Simulation summary

* decomposition of CH3CH(CH3)OH* into CH3CH(CH3)O* and H* over Rh(111) with MeCp preadsorbed at 1.9 × 10¹⁴ cm⁻², 1.57 nm² cell: harmonic transition-state theory on rev-vdW-DF2 (remark: this method missed its lab check on clean surfaces' barriers; may be too fast, as any rise to the separated fragments isn't counted) log10 k_fwd (s⁻¹) at 200 °C 8.0, log10 k_fwd (s⁻¹) at 300 °C 8.8, log10 k_fwd (s⁻¹) at 400 °C 9.3
* *CH3OH → *CH3O + *H on Ir(111) predosed with chlorine to 7.8 atoms nm⁻², 1.03 nm² cell: harmonic transition-state theory on optB88-vdW//rev-vdW-DF2 (remark: the same calculation in rev-vdW-DF2 missed its lab check on clean surfaces' barriers; the layer rearranges into a higher form than its reference, and a lower one may exist; the search may have missed a lower arrangement of the layer) log10 k_fwd (s⁻¹) at 200 °C -1.0, log10 k_fwd (s⁻¹) at 300 °C 1.4, log10 k_fwd (s⁻¹) at 400 °C 3.2, log10 of the reverse reaction rate per site in s⁻¹ at unit coverages and 300 °C 8.5, common logarithm of the reaction probability per surface collision from the gas phase at 300 °C, layer blocking not included -10.3
* MoO2Br2* + B* → MoO2Br* + BBr* on Mo(321) (16.2 B/nm² precoverage), 1.11 nm² cell: harmonic transition-state theory on r2SCAN+rVV10//rev-vdW-DF2 (remark: the same calculation in rev-vdW-DF2 missed its lab check on clean surfaces' barriers; it may split as it lands; the search may have missed a lower arrangement of the layer; may be too fast, as any rise to the separated fragments isn't counted) log₁₀(k_1/s⁻¹), forward step, per site with θ = 1 for each adsorbed reactant, T = 200 °C 1.1, log₁₀(k_1/s⁻¹), forward step, per site with θ = 1 for each adsorbed reactant, T = 300 °C 3.3, log₁₀(k_1/s⁻¹), forward step, per site with θ = 1 for each adsorbed reactant, T = 400 °C 4.8
* the reaction Ru(C6H6)(tmm)* → Ru(cyclo[CCHCHCHCHCH])(tmm)* + H* on Ru(0001) precovered with 10.1 H per nm², 1.59 nm² cell, tmm: trimethylenemethane: harmonic transition-state theory on optB88-vdW//rev-vdW-DF2 (remark: the same calculation in rev-vdW-DF2 missed its lab check on clean surfaces' barriers; the barrier may be too high, as the path starts above the reactants' lowest state; the search may have missed a lower arrangement of the layer; may be too fast, as any rise to the separated fragments isn't counted) log10 k_fwd (s⁻¹) at 200 °C 6.5, log10 k_fwd (s⁻¹) at 300 °C 7.6, log10 k_fwd (s⁻¹) at 400 °C 8.4